First-principles data

RPBE run on single Fe adatom at a close-packed step of fcc Co(100) (remark: the same calculation in r2SCAN+rVV10 missed its lab check on barriers) finished: hopping barrier on the upper terrace = 0.595 eV, hopping barrier along the step's foot = 0.292 eV, barrier for descending the step by a hop, from its upper edge = 1.002 eV, Ehrlich-Schwoebel barrier by a hop (descent saddle less terrace saddle) = 0.466 eV, barrier for descending the step by exchange, from its upper edge = 0.737 eV, Ehrlich-Schwoebel barrier by exchange (descent saddle less terrace saddle) = 0.200 eV
r²SCAN run on hafnium zirconium oxide (HfZrO₄) in Cmmm, Mn substitutional on Hf (remark: this charge state isn't settled) finished: distance from the Mn atom to its nearest neighbour, O (charge -2) = 2.12 Å, displacement of the Mn atom from the lattice site (charge -2) = 0.00 Å
LDA on r²SCAN+rVV10 geometries run on short-circuited Ru(0001)/ZrO₂(111)/Ru(0001) capacitor with a polar Pca2_1 film, 6 cation planes thick, hcp Ru strained to fit the film, abrupt single-domain model, polarization counted from cubic fluorite, with 1/2 O removed and 1/2 N added for each outermost cation at its top interface, polarized away from the top interface (remark: not checked against measurements; includes any change in the interface's reconstruction) finished: energy change from the stoichiometric interface (relative to O2 and N2 at 0 K, uncorrected) = 2.13 eV per O replaced
HSE run on diamond-cubic Ge, substitutional Os, ground-state structure at each charge state q finished: lowest principal value of the elastic dipole (positive if it expands the crystal) (charge -1, Fermi level at the valence band top) = -3.1 eV, middle principal value of the elastic dipole (positive if it expands the crystal) (charge -1, Fermi level at the valence band top) = -2.6 eV, highest principal value of the elastic dipole (positive if it expands the crystal) (charge -1, Fermi level at the valence band top) = 3.3 eV
HSE run on tetragonal SrTiO₃ in I4/mcm, Rh substitutional on Ti, μ_tot(q = +2) = 3 μB, μ_tot(q = +1) = 2 μB (remark: depends on the cell's size; may include a distortion of the host itself; such barriers missed their lab check, and real ones can be far lower) finished: Marcus capture barrier (electron capture at charge +2) = 1.34 eV, classical capture barrier from the configuration-coordinate curves (hole capture at charge +1) = 0.02 eV, Marcus capture barrier (hole capture at charge +1) = 0.02 eV
r²SCAN run on amorphous Ga-Zn oxide (Ga:Zn = 1:2), O atom (bonded to 1 Ga and 3 Zn; 2.68 Å from the defect) at an O vacancy holding one H (charge +1; as H on metal; the missing O was bonded to 4 Zn; nearest metals Zn at 1.7 Å, Zn at 2.0 Å, Zn at 2.2 Å, Zn at 2.7 Å and Zn at 3.2 Å) (remark: such values missed their lab check; a learned potential made the glass) finished: quadrupole coupling C_Q of ¹⁷O = 2.08 MHz, field-gradient asymmetry η = 0.86
LAK on r²SCAN geometries run on a-InZnO (In:Zn = 5:1), O atom (bonded to 3 In and 1 Zn at 2.07 to 2.21 Å), defect-free, melt-quenched sample 6 (remark: such values missed their lab check; a learned potential made the glass) finished: quadrupole coupling C_Q of ¹⁷O = 2.58 MHz
GGA-PBEsol run on (2×2)-O/Ir(111), 0.25 ML in fcc hollow sites, band of the symmetric Pt-C stretch of CH3 bonded to Pt (one mode per cell) at the reacting site after the step Pt(MeCp)Me3 → C9H15Pt* + H* (Pt(MeCp)Me3 dissociates at a C-H bond of the ring's methyl), 1.0 nm² surface cell (remark: not checked against measurements; the product may have lower forms) finished: infrared intensity (per cell, field normal to the surface) = 5.6 km/mol
ωB97M-V/C-PCM//B3LYP-D4 run on breaking of the Zr-O bond by aqueous F⁻ in zirconium silicate modeled as the cluster Zr(OSiH₃)₂(OH)-OSiH₃, with 3 extra explicit water molecules and 1 M etchant, route where the new group first attaches to the metal (remark: this method missed its lab check; the change with temperature is unreliable; the metal has fewer neighbors than in many solids, so may react far more easily than its film; the metal may hold too few waters; ωB97M-V's barriers on metals are below measured ones; forms with a further bridge, which can be much lower, were left out) finished: log10 of the Eyring rate per bond in s⁻¹ (80 °C, 1 mol/L of etchant) = 3.0
PBEsol on r²SCAN+rVV10 geometries run on ferroelectric o-phase (Pca21) Hf₀.₅Zr₀.₅O₂ (001) layer between two grounded Ti-terminated TiN (111) contacts, 8 cation planes thick, ordered alloy, rock-salt TiN strained to fit the film, abrupt single-domain model, polarization counted from cubic fluorite, with Ru in place of the metal of the electrode's first plane at its top interface (remark: not checked against measurements) finished: difference between the polarities in the two interfaces' mean electron barrier (polarized up minus down) = 0.95 eV, energy difference between the polarities (polarized up minus down) = -1.19 J/m²
r²SCAN ΔSCF run on amorphous In-Ga oxide (In:Ga = 2:1), O atom (neighbours Ga at 1.93 Å (which has 4 O), In at 2.10 Å (6 O), In at 2.17 Å (6 O), In at 2.34 Å (7 O)), defect-free, quenched sample 4 (remark: not checked against measurements; a learned potential made the glass) finished: core-level O 1s binding-energy shift (relative to its element's mean in the defect-free film) = 0.11 eV
r²SCAN run on a-In–Ga–Zn–O with cation ratio In:Ga:Zn = 3:2:1, Ga atom (bonded to 4 O; 3.17 Å from the defect) at interstitial H (charge -1; as H on metal; nearest metals In at 1.8 Å, In at 1.9 Å, Zn at 3.0 Å, In at 3.2 Å and Ga at 3.2 Å) (remark: not checked against measurements; a learned potential made the glass; usually not the lowest form at this charge; includes a lasting rearrangement of the glass; without the cell's charged background, about 0.2 eV higher per unit of positive charge; with the core hole its sign may differ) finished: initial-state Ga 1s binding-energy shift (relative to its element's mean in the defect-free film) = -0.22 eV, initial-state Ga 1s binding-energy shift (relative to the same atom without the defect) = -0.56 eV